Computed values

Q: What does rVV10 give for monoclinic C₈H₆Te₂ (P2₁/c, No. 14) (remark: without LO-TO splitting)?
A: The highest-frequency Γ mode without LO–TO splitting is 3138 1/cm.

Task: estimate the r²SCAN result for beta-Li₃N.
Answer: direction-averaged hole mass m_h (harmonic mean) 1.242 mₑ